First-principles data

Compound & Space group & Theory & Reflectivity for light of wavelength 450 nm [%] & Reflectivity for light of wavelength 550 nm [%] & Reflectivity for light of wavelength 633 nm [%] & Reflectivity for light of wavelength 650 nm [%] \\
\hline
tetragonal Pt$_{12}$CuIn$_{3}$ & P4/mmm, #123 & r²SCAN & 61 & 65 & 66 & 65 \\
orthorhombic La$_{2}$Ni$_{4}$Cu$_{5}$ & Fmmm, #69 & r²SCAN & 54 & 56 & 60 & 61 \\
tetragonal La$_{2}$Cu$_{3}$SnGe$_{4}$ & P$\bar{4}$m2, #115 & r²SCAN & 55 & 57 & 59 & 59 \\
tetragonal Hf$_{5}$Co$_{2}$Au & I4/mcm, #140 & r²SCAN & 50 & 54 & 58 & 58 \\
tetragonal WPt$_{3}$Zn$_{2}$ & P4/mmm, #123 & r²SCAN & 59 & 59 & 59 & 60 \\
Cu2AuZn2 & P4/mbm & r²SCAN & 66 & 63 & 60 & 61 \\
orthorhombic Rb$_{4}$AuO & Cmcm, #63 & r2SCAN+rVV10 & 5 & 4 & 6 & 8 \\
tetragonal Ag$_{9}$Au$_{2}$Sn & P4/mmm, #123 & r²SCAN & 76 & 83 & 86 & 86 \\